{"compound": "a-InGaO (In:Ga = 3:1)", "system": "O atom (bonded to 4 In; 3.76 Å from the defect) at interstitial H (charge -1; as H on metal; nearest metals Ga at 1.6 Å, In at 2.3 Å, In at 3.0 Å, Ga at 3.4 Å and In at 3.5 Å)", "method": "LAK on r²SCAN geometries", "remark": "such values missed their lab check; a learned potential made the glass; usually not the lowest form at this charge; includes a lasting rearrangement of the glass", "quadrupole coupling C_Q of ¹⁷O [MHz]": -2.74}
{"compound": "amorphous In-Zn oxide (In:Zn = 1:1)", "system": "O atom (bonded to 1 In and 3 Zn; 3.91 Å from the defect) at an O vacancy holding two H (charge +2; as one H on metal and a hydroxyl; the missing O was bonded to 3 In and 1 Zn; nearest metals Zn at 1.8 Å, In at 2.2 Å, In at 2.3 Å, In at 2.8 Å and In at 3.0 Å)", "method": "LAK on r²SCAN geometries", "remark": "such values missed their lab check; a learned potential made the glass", "quadrupole coupling C_Q of ¹⁷O [MHz]": -2.70}
{"compound": "Ga2O3 in the amorphous state", "system": "O atom (bonded to 3 Ga; 2.86 Å from the defect) at an O vacancy (charge 0; the missing O was bonded to 3 Ga; nearest metals Ga at 1.6 Å, Ga at 1.7 Å, Ga at 1.8 Å, Ga at 3.2 Å and Ga at 3.4 Å)", "method": "r²SCAN", "remark": "such values missed their lab check; a learned potential made the glass", "quadrupole coupling C_Q of ¹⁷O [MHz]": 4.24, "field-gradient asymmetry η": 0.25}
{"compound": "a-GaZnO (Ga:Zn = 1:2)", "system": "O atom (bonded to 4 Zn; 3.04 Å from the defect) at an O vacancy (charge 0; the missing O was bonded to 1 Ga and 3 Zn; nearest metals Zn at 1.4 Å, Ga at 1.7 Å, Zn at 2.5 Å, Zn at 2.7 Å and Zn at 2.8 Å)", "method": "LAK on r²SCAN geometries", "remark": "such values missed their lab check; a learned potential made the glass", "quadrupole coupling C_Q of ¹⁷O [MHz]": 3.76}
{"compound": "a-InGaO (In:Ga = 1:1)", "system": "O atom (bonded to 3 In and 1 Ga; 2.76 Å from the defect) at an O vacancy holding one H (charge -1; as H on metal; the missing O was bonded to 3 In and 1 Ga; nearest metals Ga at 1.7 Å, In at 2.0 Å, In at 2.4 Å, In at 2.7 Å and In at 2.9 Å)", "method": "LAK on r²SCAN geometries", "remark": "such values missed their lab check; a learned potential made the glass; the structure isn't a minimum in HSE06; it may ionize in a larger cell; metals trap two of the electrons, and in HSE06 such forms are almost never as stable as charge +1", "quadrupole coupling C_Q of ¹⁷O [MHz]": 2.79}
{"compound": "amorphous indium gallium zinc oxide with an atomic ratio of In:Ga:Zn = 4:1:1", "system": "O atom (bonded to 1 In, 1 Ga and 1 Zn; 3.24 Å from the defect) at an O vacancy holding one H (charge -1; as H on metal; the missing O was bonded to 3 In and 1 Zn; nearest metals In at 1.9 Å, Zn at 2.2 Å, In at 2.3 Å, In at 2.5 Å and Ga at 3.2 Å)", "method": "HSE06 on r²SCAN geometries", "remark": "such values missed their lab check; a learned potential made the glass; it may ionize in a larger cell; metals trap two of the electrons, and in HSE06 such forms are almost never as stable as charge +1", "quadrupole coupling C_Q of ¹⁷O [MHz]": 5.27}
{"compound": "a-InGaO (In:Ga = 2:1)", "system": "O atom (bonded to 2 In and 2 Ga; 3.18 Å from the defect) at interstitial H (charge +1; as a hydroxyl; nearest metals Ga at 2.4 Å, Ga at 2.4 Å, Ga at 2.4 Å, In at 2.8 Å and In at 2.9 Å)", "method": "r²SCAN", "remark": "such values missed their lab check; a learned potential made the glass", "quadrupole coupling C_Q of ¹⁷O [MHz]": 1.58, "field-gradient asymmetry η": 0.49}
{"compound": "amorphous indium gallium zinc oxide with an atomic ratio of In:Ga:Zn = 2:1:3", "system": "O atom (bonded to 1 In and 3 Zn; 3.30 Å from the defect) at interstitial H (charge -1; as a hydroxyl; nearest metals Zn at 2.5 Å, Zn at 2.6 Å, Zn at 2.6 Å, Ga at 2.7 Å and In at 2.7 Å)", "method": "HSE06 on r²SCAN geometries", "remark": "such values missed their lab check; a learned potential made the glass; it may ionize in a larger cell; metals trap two of the electrons, and in HSE06 such forms are almost never as stable as charge +1; the sign means little, as η is near 1", "quadrupole coupling C_Q of ¹⁷O [MHz]": -2.20}
{"compound": "a-InZnO (In:Zn = 1:2)", "system": "O atom (bonded to 2 In and 2 Zn; 3.58 Å from the defect) at interstitial H (charge -1; as a hydroxyl; nearest metals Zn at 2.7 Å, In at 2.7 Å, Zn at 2.8 Å, Zn at 3.1 Å and Zn at 3.1 Å)", "method": "LAK on r²SCAN geometries", "remark": "such values missed their lab check; a learned potential made the glass; it may ionize in a larger cell; metals trap two of the electrons, and in HSE06 such forms are almost never as stable as charge +1; includes a lasting rearrangement of the glass", "quadrupole coupling C_Q of ¹⁷O [MHz]": 3.22}
{"compound": "amorphous indium gallium zinc oxide with an atomic ratio of In:Ga:Zn = 2:1:1", "system": "O atom (bonded to 2 In, 1 Ga and 1 Zn; 3.87 Å from the defect) at an O vacancy with one H 2.1 Å away (charge -1; as H on metal; the missing O was bonded to 2 In and 1 Ga; the metals nearest to the vacant site are Ga at 1.5 Å, In at 1.7 Å, In at 2.3 Å, Ga at 3.8 Å and In at 3.9 Å)", "method": "HSE06 on r²SCAN geometries", "remark": "such values missed their lab check; a learned potential made the glass; metals trap two of the electrons, and in HSE06 such forms are almost never as stable as charge +1", "quadrupole coupling C_Q of ¹⁷O [MHz]": 2.27}
{"compound": "amorphous indium gallium zinc oxide with an atomic ratio of In:Ga:Zn = 1:4:1", "system": "O atom (bonded to 2 Ga and 1 Zn; 3.68 Å from the defect) at interstitial H (charge +1; as a hydroxyl; nearest metals Ga at 2.4 Å, In at 2.7 Å, Ga at 3.0 Å, Zn at 3.1 Å and Ga at 3.4 Å)", "method": "LAK on r²SCAN geometries", "remark": "such values missed their lab check; a learned potential made the glass", "quadrupole coupling C_Q of ¹⁷O [MHz]": 5.01}
{"compound": "a-InZnO (In:Zn = 1:3)", "system": "O atom (bonded to 1 In and 3 Zn; 3.13 Å from the defect) at an O vacancy (charge 0; the missing O was bonded to 1 In and 3 Zn; nearest metals Zn at 1.5 Å, Zn at 1.5 Å, In at 2.1 Å, Zn at 2.5 Å and Zn at 3.0 Å)", "method": "HSE06 on r²SCAN geometries", "remark": "such values missed their lab check; a learned potential made the glass; it may ionize in a larger cell", "quadrupole coupling C_Q of ¹⁷O [MHz]": 2.30}
{"compound": "amorphous indium gallium zinc oxide with an atomic ratio of In:Ga:Zn = 3:2:1", "system": "O atom (bonded to 1 In, 1 Ga and 1 Zn at 1.84 to 2.06 Å), defect-free, quenched sample 8", "method": "r²SCAN with semicore states", "remark": "such values missed their lab check; a learned potential made the glass", "quadrupole coupling C_Q of ¹⁷O [MHz]": -3.14}
{"compound": "amorphous In-Zn oxide (In:Zn = 2:1)", "system": "O atom (bonded to 1 In and 3 Zn; 3.74 Å from the defect) at an O vacancy (charge +2; the missing O was bonded to 1 In and 3 Zn; nearest metals Zn at 1.8 Å, Zn at 2.0 Å, In at 2.7 Å, Zn at 2.7 Å and In at 3.3 Å)", "method": "LAK on r²SCAN geometries", "remark": "such values missed their lab check; a learned potential made the glass", "quadrupole coupling C_Q of ¹⁷O [MHz]": -2.49}
{"compound": "a-GaZnO (Ga:Zn = 5:1)", "system": "O atom (neighbours Ga at 1.85 Å (which has 4 O), Ga at 1.94 Å (4 O), Ga at 2.05 Å (5 O); H at 2.25 Å; 2.25 Å from the defect) at interstitial H (charge -1; as H on metal; nearest metals Zn at 1.6 Å, Ga at 1.8 Å, Ga at 2.7 Å, Ga at 2.8 Å and Ga at 2.8 Å)", "method": "LAK on r²SCAN geometries", "remark": "such values missed their lab check; a learned potential made the glass; usually not the lowest form at this charge", "quadrupole coupling C_Q of ¹⁷O [MHz]": 5.86, "field-gradient asymmetry η": 0.21}
{"compound": "a-InGaO (In:Ga = 1:5)", "system": "O atom (bonded to 1 In and 2 Ga; 3.28 Å from the defect) at interstitial H (charge -1; as a hydroxyl; nearest metals Ga at 2.6 Å, Ga at 2.6 Å, Ga at 2.7 Å, Ga at 2.8 Å and Ga at 3.0 Å)", "method": "r²SCAN", "remark": "such values missed their lab check; a learned potential made the glass; metals trap two of the electrons, and in HSE06 such forms are almost never as stable as charge +1; includes a lasting rearrangement of the glass", "quadrupole coupling C_Q of ¹⁷O [MHz]": 1.59, "field-gradient asymmetry η": 0.20}
{"compound": "In2O3 in the amorphous state", "system": "O atom (bonded to 4 In; 2.81 Å from the defect) at an O vacancy (charge +2; the missing O was bonded to 4 In; nearest metals In at 2.1 Å, In at 2.1 Å, In at 2.6 Å, In at 3.0 Å and In at 3.5 Å)", "method": "LAK on r²SCAN geometries", "remark": "such values missed their lab check; a learned potential made the glass", "quadrupole coupling C_Q of ¹⁷O [MHz]": 2.11}
{"compound": "amorphous InGaZnO4 (cooled at 3 K/ps)", "system": "O atom (bonded to 3 In and 1 Zn; 3.13 Å from the defect) at an O vacancy (charge +2; the missing O was bonded to 1 In, 1 Ga and 1 Zn; nearest metals In at 2.1 Å, Ga at 2.4 Å, Zn at 2.7 Å, Ga at 3.6 Å and Ga at 3.7 Å)", "method": "LAK on r²SCAN geometries", "remark": "such values missed their lab check; a learned potential made the glass; includes a lasting rearrangement of the glass; the sign means little, as η is near 1", "quadrupole coupling C_Q of ¹⁷O [MHz]": -3.01}
{"compound": "amorphous Ga-Zn oxide (Ga:Zn = 1:5)", "system": "O atom (bonded to 1 Ga and 3 Zn; 3.57 Å from the defect) at interstitial H (charge +1; as a hydroxyl; nearest metals Zn at 2.6 Å, Zn at 2.6 Å, Zn at 2.7 Å, Zn at 3.1 Å and Ga at 3.4 Å)", "method": "HSE06 on r²SCAN geometries", "remark": "such values missed their lab check; a learned potential made the glass; includes a lasting rearrangement of the glass", "quadrupole coupling C_Q of ¹⁷O [MHz]": 2.46}
{"compound": "a-GaZnO (Ga:Zn = 2:1)", "system": "O atom (bonded to 3 Ga; 3.11 Å from the defect) at an O vacancy holding two H (charge +2; as one H on metal and a hydroxyl; the missing O was bonded to 2 Ga and 2 Zn; nearest metals Ga at 1.7 Å, Ga at 2.3 Å, Zn at 2.4 Å, Zn at 2.5 Å and Ga at 3.5 Å)", "method": "r²SCAN", "remark": "such values missed their lab check; a learned potential made the glass; the sign means little, as η is near 1", "quadrupole coupling C_Q of ¹⁷O [MHz]": 3.92, "field-gradient asymmetry η": 0.94}
{"compound": "a-InZnO (In:Zn = 5:1)", "system": "O atom (bonded to 3 In; 3.37 Å from the defect) at an O vacancy (charge 0; the missing O was bonded to 3 In; nearest metals In at 1.5 Å, In at 1.9 Å, In at 2.7 Å, In at 2.8 Å and Zn at 2.9 Å)", "method": "r²SCAN", "remark": "such values missed their lab check; a learned potential made the glass", "quadrupole coupling C_Q of ¹⁷O [MHz]": 4.88, "field-gradient asymmetry η": 0.42}
{"compound": "amorphous In-Ga-Zn oxide (In:Ga:Zn = 1:1:2)", "system": "O atom (bonded to 2 In and 1 Ga at 1.88 to 2.10 Å), defect-free, quenched sample 8", "method": "r²SCAN with semicore states", "remark": "such values missed their lab check; a learned potential made the glass", "quadrupole coupling C_Q of ¹⁷O [MHz]": 3.90}
{"compound": "amorphous indium gallium zinc oxide with an atomic ratio of In:Ga:Zn = 3:1:1", "system": "O atom (bonded to 3 In and 1 Zn at 1.97 to 2.21 Å), defect-free, quenched sample 7", "method": "r²SCAN with semicore states", "remark": "such values missed their lab check; a learned potential made the glass", "quadrupole coupling C_Q of ¹⁷O [MHz]": 2.65}
{"compound": "amorphous In-Ga-Zn oxide (In:Ga:Zn = 1:2:1)", "system": "O atom (bonded to 3 Ga; 2.92 Å from the defect) at an O vacancy with one H 3.3 Å away (charge -1; as H on metal; the missing O was bonded to 2 Ga and 1 Zn; the metals nearest to the vacant site are In at 1.5 Å, Ga at 1.8 Å, Zn at 2.1 Å, In at 3.2 Å and Ga at 3.3 Å)", "method": "HSE06 on r²SCAN geometries", "remark": "such values missed their lab check; a learned potential made the glass; metals trap two of the electrons, and in HSE06 such forms are almost never as stable as charge +1", "quadrupole coupling C_Q of ¹⁷O [MHz]": 6.48}
{"compound": "amorphous In-Ga-Zn oxide (In:Ga:Zn = 1:1:4)", "system": "O atom (bonded to 1 In and 3 Zn; 2.88 Å from the defect) at an O vacancy holding one H (charge -1; as H on metal; the missing O was bonded to 1 Ga and 2 Zn; nearest metals Zn at 1.4 Å, Ga at 1.8 Å, Zn at 2.0 Å, Zn at 3.4 Å and In at 3.6 Å)", "method": "LAK on r²SCAN geometries", "remark": "such values missed their lab check; a learned potential made the glass; it may ionize in a larger cell; metals trap two of the electrons, and in HSE06 such forms are almost never as stable as charge +1", "quadrupole coupling C_Q of ¹⁷O [MHz]": -2.33}
{"compound": "a-GaZnO (Ga:Zn = 1:1)", "system": "O atom (bonded to 1 Ga and 3 Zn; 3.17 Å from the defect) at an O vacancy (charge +2; the missing O was bonded to 2 Ga and 1 Zn; nearest metals Zn at 1.5 Å, Ga at 2.1 Å, Ga at 2.9 Å, Zn at 3.1 Å and Ga at 3.3 Å)", "method": "r²SCAN", "remark": "such values missed their lab check; a learned potential made the glass; includes a lasting rearrangement of the glass", "quadrupole coupling C_Q of ¹⁷O [MHz]": 3.08, "field-gradient asymmetry η": 0.72}
{"compound": "a-InGaO (In:Ga = 1:2)", "system": "O atom (bonded to 2 In and 1 Ga; 3.13 Å from the defect) at an O vacancy (charge 0; the missing O was bonded to 3 In and 1 Ga; nearest metals Ga at 1.8 Å, In at 2.0 Å, In at 2.0 Å, In at 2.8 Å and In at 3.6 Å)", "method": "LAK on r²SCAN geometries", "remark": "such values missed their lab check; a learned potential made the glass", "quadrupole coupling C_Q of ¹⁷O [MHz]": 5.19}
{"compound": "a-InZnO (In:Zn = 1:5)", "system": "O atom (bonded to 2 In and 2 Zn; 3.25 Å from the defect) at an O vacancy (charge 0; the missing O was bonded to 1 In and 3 Zn; nearest metals Zn at 1.7 Å, Zn at 1.7 Å, Zn at 1.7 Å, In at 2.5 Å and In at 3.4 Å)", "method": "HSE06 on r²SCAN geometries", "remark": "such values missed their lab check; a learned potential made the glass; the sign means little, as η is near 1", "quadrupole coupling C_Q of ¹⁷O [MHz]": -1.78}
{"compound": "amorphous indium gallium zinc oxide with an atomic ratio of In:Ga:Zn = 2:3:1", "system": "O atom (bonded to 3 In and 1 Ga; to 2 In and 1 Ga without the defect; 2.76 Å from the defect) at interstitial H (charge -1; as a hydroxyl; nearest metals Ga at 2.5 Å, In at 2.7 Å, In at 2.8 Å, In at 3.0 Å and Ga at 3.0 Å)", "method": "HSE06 on r²SCAN geometries", "remark": "such values missed their lab check; a learned potential made the glass; it may ionize in a larger cell; metals trap two of the electrons, and in HSE06 such forms are almost never as stable as charge +1", "quadrupole coupling C_Q of ¹⁷O [MHz]": -3.07}